Computed values

NZP-type CaO₂₄P₆Ti₄ / PBEsol / lattice parameter along the a axis: 8.467 angstrom / c-axis length: 21.92 angstrom / crystal density: 2.933 g/cm^3 / mean nearest-neighbour distance: 1.602 angstrom / shortest Ca nearest-neighbour distance: 2.406 angstrom / first-shell Ca bond distance (max.): 2.406 angstrom; vs experiment: a = 8.375, c = 22.061 Å (NaSiCON type)
monoclinic Mo₄S₃Se₄Te (#8), uniaxially strained by +2% along [100] / PBE+D3(BJ) / first-shell Se bond distance (max.): 2.526 angstrom / mean lateral strain ε_lat: -0.166 %